DFT results

CePd2Ga2 (P4/nmm) was studied in r2SCAN, where its total magnetic moment per atom equals 0.18 μB per atom.
Within r2SCAN, siderite (FeCO3) (R-3c, #167) is found to have a total magnetic moment per atom of 0.80 μB per atom.
La2Co3 (Cmce, #64) (-1% biaxial strain parallel to (001)) was studied in PBE, where its total magnetic moment per atom equals 0.40 μB per atom.
Heusler MnRh2Sn (Fm-3m) was studied in PBE, where its total magnetic moment per atom equals 1.19 μB per atom. Experiment gives it a saturation moment per atom of 0.775 μB (L21, spontaneous magnetisation at 4.2 or 5 K).
CoCu (Pmm2, #25) (+1.5% biaxial strain parallel to (001)) was studied in PBE, where its total magnetic moment per atom equals 0.78 μB per atom.
Within PBEsol, Sr3Ru2O7 (I4/mmm) (-3.6% uniaxial strain along [001], other dimensions held) is found to have a total magnetic moment per atom of 0.31 μB per atom.
Mn3Ga (Pm-3n, #223) was studied in revPBE, where its total magnetic moment per atom equals 0.63 μB per atom. In experiments on Mn3Ga (D0_22, I4/mmm), the saturation moment per atom is 0.1 μB.
hexagonal Laves phase NbFe2 (under +1.5% shear between [0001] and [1-100]) was studied in PBE, where its total magnetic moment per atom equals 0.74 μB per atom.
LiLa2FeO6 (R-3, #148) was studied in HSE06, where its total magnetic moment per atom equals 0.30 μB per atom.
CdCrS2 (R3m) was studied in r2SCAN, where its total magnetic moment per atom equals 1.00 μB per atom.
Within PBEsol, La2FeAlO6 (P4/mmm, #123) is found to have a total magnetic moment per atom of 0.23 μB per atom.
Within r2SCAN, Na2Li2CrO4 (Cmcm, #63) is found to have a total magnetic moment per atom of 0.22 μB per atom.
Within PBE, FePtNi2 (R-3m, #166) is found to have a total magnetic moment per atom of 1.05 μB per atom.
Ir2Co3 (Immm, #71) (biaxially strained by -2.25% in the (001) plane, cell otherwise fixed) was studied in PBE, where its total magnetic moment per atom equals 0.89 μB per atom.
Within PBEsol0, NaCoO2 (Pmmn, #59) is found to have a total magnetic moment per atom of 0.50 μB per atom.
MnFe6Pt (P4/mmm) was studied in PBE, where its total magnetic moment per atom equals 2.26 μB per atom.